First-principles data

| Formula | Case | Functional | Remark | Shortest Mg–W interatomic distance [angstrom] | Shortest magnesium-magnesium distance [angstrom] | Bader charge of the Mg solute [e] | Change in grain boundary normal expansion with respect to the clean boundary [angstrom] |
|---|---|---|---|---|---|---|---|
| Mg at the Σ = 5 (310)[001] symmetric tilt grain boundary in bcc W | replacing W, 6.3 solute atoms per nm² | DFT (r2SCAN) | the solute changed the boundary's structure | 2.80 | 3.17 | 1.55 | 0.12 |